DFT results

We ran HSE06 on a nearest-neighbor Sb(Si)–Sb(Si) pair in diamond cubic silicon and found that its pairing energy for p-type limit, EF = Ev (positive if bound) is -0.56 eV, its pairing energy for EF = Ev + Eg/2 (positive if bound) is -0.56 eV, its pairing energy for n-type limit, EF = Ec (positive if bound) is -0.24 eV and its pairing energy for neutral defects (positive if bound) is -0.24 eV.